Simulation summary

Ag2 Ba2 S2 Se1 in C2/m, no. 12 by DFT-HSE06 -> calculated smallest direct gap 2.098 eV
Pb1 S1 Sn1 Te1 in I4̄m2, no. 119 by PET-OMat-S (machine-learned potential) -> wavenumber of the lowest-lying optical phonon at the Brillouin zone centre (negative if imaginary) -107.8 cm⁻¹
Al1 C1 Mn1 Ni2 in P4/mmm, no. 123 by PET-OMat-S (machine-learned potential) -> wavenumber of the lowest-lying optical phonon at the Brillouin zone centre (negative if imaginary) 123.2 cm⁻¹
ZnCuAl4O8 in F-43m, at 2 GPa by DFT-r2SCAN -> density of states within about 0.4 eV of the Fermi energy 0.222 states/eV per atom, spin polarization P close to the Fermi level -97.99 %, largest local magnetic moment (spin contribution) 0.650 μ_B
As2 Cu3 K1 Rb2 in R3̄m, no. 166 by DFT-r2SCAN -> mean atomic volume 26.6 Å^3/atom
Sn1 V1 in P2₁3, no. 198, using the VGe cell parameters by PET-OMat-S (machine-learned potential) -> aggregate compressional wave velocity VP 6.326 km s⁻¹, speed of sound (shear waves, polycrystal) 2.696 km s⁻¹, elastic-constant Debye temperature TD 371.5 K
Ca1 Co1 Ga2 Mg1 in P4/mmm, no. 123 by PET-OMat-S (machine-learned potential) -> compression modulus 59 GPa
Pt1 Zn8 in I4/mmm, no. 139 by DFT-PBEsol -> mean atomic volume 13.8 Å^3/atom
Co1 Ir2 Si4 in C2/m, no. 12 by SevenNet-l3i5 (machine-learned potential) -> shear modulus (VRH average) 61.87 GPa, modulus of elasticity (Hill average) 165.6 GPa, Poisson's ratio from the Hill-averaged bulk and shear moduli 0.338, aggregate compressional wave velocity VP 5.181 km s⁻¹, speed of sound (shear waves, polycrystal) 2.562 km s⁻¹, elastic-constant Debye temperature TD 355.4 K
Mg4La2NdPd4 in Immm by DFT-PBEsol -> density ρ 6.486 g cm⁻³, average nearest-neighbor distance 2.806 Å, unit-cell parameter a 4.112 Å, unit-cell parameter b 8.033 Å, cell parameter along the c axis 14.65 Å, mean bond length between the Pd site and its 9 nearest neighbours 2.957 Å
Cs1 F6 Ga1 Hg1 in P312, no. 149 by PET-MAD-S 1.6 (machine-learned potential) -> mean atomic volume 19.8 Å^3/atom
Ti2Co3Ag2 in R3m by DFT-PBEsol -> mean atomic volume 13.8 Å^3/atom
rhombohedral ScCuO₂, +1.5% (112̄0) biaxial strain by DFT-r2SCAN -> CBM effective mass 0.73 m_0
C₂H₈N₄O₃ in P2₁/c, no. 14, at p = 0.5 GPa by vdW-DF-C09 -> CBM effective mass 3.48 m_0
Cd1 Hg1 Se1 Te1 in R3m, no. 160, using the HgMgSeTe cell parameters by PET-OMat-S (machine-learned potential) -> wavenumber of the lowest-lying optical phonon at the Brillouin zone centre (negative if imaginary) 18.40 cm⁻¹
Co1 Hf1 In1 Pd1 in P4̄3m, no. 215 by DFT-PBEsol (remark: doubtful) -> density of states within about 0.4 eV of the Fermi energy 0.661 states/eV per atom, largest local magnetic moment (spin contribution) 0.937 μ_B